DFT results

crystal & symmetry & case & functional & remark & result \\
\hline
ordered Hf0.5Zr2.5In2 & No. 123 & (110) face, 6.6 Å thick film & HISS & - & vacuum work function 3.97 eV \\
MgTi2C & P63/mmc & - & HSE06 & - & N(E) within ~0.2 eV of EF 0.452 states/eV per atom \\
Ta2CN & P-6m2 & (11-20) surface, 6.0 Å film & LDA & - & calculated electronic band gap 0.00 eV \\
Zr2Ni3Sn2 & No. 160 & neutral Sn on the Zr site (SnZr) (13-fold site), 28-atom simulation cell & r2SCAN & - & N(E) within ~0.4 eV of EF 0.456 states/eV per atom \\
Fe2PdB2 & No. 127 & - & HSE06 & - & enthalpy of formation -0.07 eV atom⁻¹ \\
Pd2Bi & Cmc21 & (010) surface, 18.2 Å film & r2SCAN+SOC & - & N(E) within ~0.2 eV of EF 0.418 states/eV per atom \\
Hf8Ti4Os3Ru & I4/mmm & - & BEEF-vdW & doubtful: the cell and its end members may not have kept one structure & alloy formation enthalpy from the P4/mmm parent compounds Hf2TiRu and Hf2TiOs -0.768 meV per atom \\
Fe3PdNi6 & No. 11 & (001) face, 8.2 Å thick film & PET-OMat-S (machine-learned potential) & - & γ_surf 2.01 J m⁻² \\